Compound, Symmetry, System, Method, Remark, Result
RhAsP, P21/c, -, DFT (PBEsol), -, E_onset (α = 10 μm⁻¹) 1.113 eV; R(589 nm) 49.55 %; index of refraction at 589 nm 5.149; extinction coefficient at 589 nm 1.735; index of refraction at 193 nm 1.515; extinction coefficient at 193 nm 2.394
scheelite-type yttrium orthovanadate, -, "Ni substituting for vanadium, x_Ni = 25%", hybrid DFT (HSE06), "doubtful: the cells may be in different spin or electronic states, so their differences needn't come from the stated change", calculated energy gap between occupied and unoccupied states 0.975 eV